Calculated properties

r2SCAN + SOC predicts that electrons in La3Ga3Al2SnO14 (P321) has an absolute Seebeck coefficient S(T = 900 K) at doping level N = 1e+18 cm⁻³ of -538 μV K⁻¹, an absolute Seebeck coefficient S(T = 900 K) at doping level N = 1e+19 cm⁻³ of -341 μV K⁻¹ and an absolute Seebeck coefficient S(T = 900 K) at doping level N = 1e+20 cm⁻³ of -158 μV K⁻¹.
DFT (r2SCAN) gives Rb2CaCd2O4 (C2/m) (absolute temperature 300 K) a lattice contribution to the thermal conductivity along a within one grain of size 100 nm of 1.4 W m-1 K-1, a grain-interior phonon thermal conductivity parallel to b at 100 nm grain size of 2.6 W m-1 K-1 and an intragranular κ_lat along the c axis (grain size 100 nm) of 1.6 W m-1 K-1.
DFT (r2SCAN) predicts that IrSb3 (Im-3) has a Fröhlich effective mass for holes of 0.050 m_0 and a me* (Fröhlich model) of 0.15 m_0.
DFT (r2SCAN) gives θ-CuAl2 a Cu-projected ⟨ωph⟩ of 178 cm^-1 and an Al-projected ⟨ωph⟩ of 227 cm^-1.
HSE06 + SOC gives holes in Ba2SrBi2 (Cmc2_1) an absolute Seebeck coefficient S(T = 900 K) at doping level N = 1e+18 cm⁻³ of 388 μV K⁻¹, an absolute Seebeck coefficient S(T = 900 K) at doping level N = 1e+19 cm⁻³ of 414 μV K⁻¹, an absolute Seebeck coefficient S(T = 900 K) at doping level N = 1e+20 cm⁻³ of 228 μV K⁻¹ and an absolute Seebeck coefficient S(T = 900 K) at doping level N = 1e+21 cm⁻³ of 84 μV K⁻¹.
hybrid DFT (HSE06) gives MgSnF4 (C2/c) a high-frequency dielectric constant of 2.75, a refr. index of 1.66, a linear birefringence of 0.072, a reflectance in the transparent region below the gap of 0.061 and an αel of 7.32 Å³ per formula unit.
r2SCAN + SOC predicts that CuInTeS (R3m) (remark: The undoped crystal's own electrons and holes change the coefficient by 10 μV/K or more up to 10²¹ per cm³ at 300 K, up to 10²¹ at 600 K and up to 10²¹ at 900 K, and the second set's often at heavier doping and lower temperature too. Those values, of which some even have their sign reversed, hang on the overlap, and on giving electrons and holes the same relaxation time. r2SCAN can close a real gap. HSE06 gives these bands no gap) has an intrinsic σ/τ at 300 K of 46 ×10¹⁸ per Ω m s, an intrinsic σ/τ at 600 K of 49 ×10¹⁸ per Ω m s and an intrinsic σ/τ at 900 K of 55 ×10¹⁸ per Ω m s.
r2SCAN+rVV10 predicts that BaTeS3 (Pnma) (absolute temperature 300 K) has a lattice contribution to the thermal conductivity along a within one grain of size 100 nm of 0.67 W m-1 K-1, a grain-interior phonon thermal conductivity parallel to b at 100 nm grain size of 0.67 W m-1 K-1 and an intragranular κ_lat along the c axis (grain size 100 nm) of 0.59 W m-1 K-1.